First-principles data

At the r²SCAN+rVV10 level, a full inhibitor layer of butylphosphonic acid (bound by BuPO3H2 + OH* → PC4H10O3* + H2O) on amorphous TiO2 with 4.1 OH per nm² (1.46 nm² cell, 3.4 molecules per nm²) (remark: one patch of a glass that a learned potential made; some protons have moved) shows a mean length of the O-Ti bonds to the surface of 2.09 Å, a mean Bader charge of a molecule's largest adsorbed fragment of -0.64 e and a change in the cell's dipole moment from the uninhibited surface (positive if its positive end points outward) of 0.60 e Å.
At the r²SCAN+rVV10//rev-vdW-DF2 level, adsorbed MoCl5 on Mo(111) (remark: the same calculation in rev-vdW-DF2 missed its lab check; some starts fell apart, so it may be short-lived) shows an adsorption energy (negative if bound) of -7.53 eV and a formation energy (against Mo(s), HCl(g) and H2(g)) of -8.30 eV.
According to HSE06, Nb replacing Ge in ordered Ge0.25Si0.75 in P-4m2, No. 115 (ordered alloy) (remark: this method missed its lab check) has a highest stable charge of 1 e and a lowest stable charge of -1 e.
At the r²SCAN ΔSCF on r²SCAN+rVV10 geometries level, an O atom (bonded to C; accepting an H bond from O) of intact adsorbed CO2 on OH-terminated amorphous InGaZnO4 (6.9 OH nm⁻²) (surface coverage 0.86 nm⁻²) (remark: its lab check passed, but had no case like this; one small patch, and a learned potential made the glass; the surface is metastable, as it has a lower form; at best metastable, as a reacted form is lower; a bond of the surface opens) shows a core-level O 1s binding energy (from the vacuum level of the adsorbate-free surface, calibrated to one measured line) of 536.15 eV, a core-level O 1s binding-energy shift (relative to the substrate's own line) of 1.60 eV, an initial-state part of the O 1s shift (relative to the substrate's own line) of -0.06 eV and a final-state (screening) part of the O 1s shift (relative to the substrate's own line) of 1.66 eV.
At the a mean-field microkinetic model on r²SCAN+rVV10//rev-vdW-DF2 (worse than guessing on published processes) level, thermal ALD of PtSi on Si-terminated PtSi(011) (axes b < a < c) from PtF6, then SiH3N(CH3)2 (doses: 10 Pa for 2 s then 100 Pa for 10 s, with 5 s purges) (remark: this model missed its lab check; some by-products' volatility is assumed; saturation is unsure, as dense layers rebuild the surface; a dose's limit may be the assumed depth at some temperatures) shows a highest temperature of the ALD window (scanned from 50 to 400 °C) of 400 °C.
According to PBEsol, the band of the Si-O stretch of OH bonded to Si (mixed with the bend of OH bonded to Si; motion of the slab's own bonds; 3 modes per cell) at the reacting site before the step O-H* + SiMe2(NMe2)2 → O-SiMe(NMe2)2* + CH4 on low-cristobalite SiO2(101) (single-silanol coverage: 4.9 nm⁻²) (lateral cell size 1.6 nm²) (remark: not checked against measurements; rough, from few k-points) has an infrared intensity (per cell, summed over both in-plane directions) of 470 km/mol.
At the HSE06-D3(BJ)//r²SCAN+rVV10 with a ωB97M-V cluster correction level, the etch step (*Si)GeCl3 + H(g) → *Si• + GeHCl3(g) (H• breaking the last Ge-Si back bond, from the Ge side) on H-terminated Si(111) with one H per top-layer Si atom (lateral cell area of 1.15 nm²) (remark: r2SCAN+rVV10 missed its lab check on barriers; its electronic state is in doubt; semilocal DFT tends to lower or remove radicals' barriers; the saddle covers only a later part of the step) shows an overall barrier (largest rise from any state to a later one, desorption included) of 0.43 eV.
According to r²SCAN ΔSCF on r²SCAN+rVV10 geometries, a C atom (in C12H30HfN3; bonded to 2 H, N and C; one of 6 alike) of the adsorbed product of the step O-H* + Hf(NEt2)4 → O-Hf(NEt2)3* + HNEt2 on hydroxylated α-Al2O3(0001) termination with 15.3 μ-OH/nm² (surface coverage 0.73 nm⁻²) (remark: not checked against measurements; the product may have lower forms) has a core-level C 1s binding-energy shift (relative to C bonded to 2 H, N and C in gaseous Hf(NEt2)4) of -1.44 eV, an initial-state part of the C 1s shift (relative to C bonded to 2 H, N and C in gaseous Hf(NEt2)4) of -0.76 eV and a final-state (screening) part of the C 1s shift (relative to C bonded to 2 H, N and C in gaseous Hf(NEt2)4) of -0.68 eV.